First-principles data

| crystal | symmetry | method | crystal density [g/cm^3] | energy above the convex hull of competing phases [meV/atom] | cohesive energy of the solid [eV atom⁻¹] | electronic DOS g(E_F) [per eV per atom] |
|---|---|---|---|---|---|---|
| Li2MgIn8 | P4/mmm | r2SCAN meta-GGA | 6.03 | 32 | 2.34 | 0.39 |